Computed values

PET-MAD-S 1.6 (machine-learned potential) predicts that AgLa2Zn3Al4 (space group P-4m2) has a modulus of rigidity (Hill average) of 37.67 GPa, a Young's modulus E in the Hill approximation of 97.01 GPa, an elastic tensor component C11 of 127.3 GPa, an elastic tensor component C12 of 32.83 GPa, an elastic tensor component C13 of 66.10 GPa and an elastic tensor component C33 of 101.1 GPa.